CoFe(11-20) surface (P-6m2, #187), 6.2 Å thick layer | DFT-PBEsol (remark: doubtful) | density of states within about 0.2 eV of the Fermi energy: 2.539 states/eV per atom
Ni2Cu3Al5 (Cm), (010) surface, 6.0 Å film | PW91 | density of states within about 0.2 eV of the Fermi energy: 0.478 states/eV per atom
cubic H3La | DFT-PBE (remark: doubtful) | density of states within about 0.2 eV of the Fermi energy: 0.024 states/eV per atom
CN2Zr3(10-10) surface (P-3m1, #164), 8.5 Å thick layer | DFT-PBE (remark: doubtful) | density of states within about 0.2 eV of the Fermi energy: 0.343 states/eV per atom
Cr(111) surface (Im-3m, #229), 11.4 Å thick layer | DFT-r2SCAN | density of states within about 0.2 eV of the Fermi energy: 0.947 states/eV per atom
FeB-type BTi(001) surface, 4.5 Å thick layer | DFT-PBEsol | density of states within about 0.2 eV of the Fermi energy: 1.031 states/eV per atom
tetragonal Si2W(001) surface, 7.8 Å thick layer | WC | density of states within about 0.2 eV of the Fermi energy: 0.588 states/eV per atom
Si2Ta(100) surface (I4/mmm, #139), 9.8 Å thick layer | DFT-PBEsol | density of states within about 0.2 eV of the Fermi energy: 0.635 states/eV per atom
GaSb, (100)-oriented film, ~11 Å thick | vdW-DF-cx | density of states within about 0.2 eV of the Fermi energy: 0.359 states/eV per atom
fluorite-type Al2Pt(110) surface (Fm-3m, #225), 12.5 Å thick layer | optB86b-vdW | density of states within about 0.2 eV of the Fermi energy: 0.427 states/eV per atom
C3HfNbTa(110) surface (I4mm, #107), 4.5 Å thick layer | rSCAN | density of states within about 0.2 eV of the Fermi energy: 0.368 states/eV per atom
hR3-CaSi2(10-11) surface, 9.7 Å thick layer | DFT-r2SCAN | density of states within about 0.2 eV of the Fermi energy: 0.520 states/eV per atom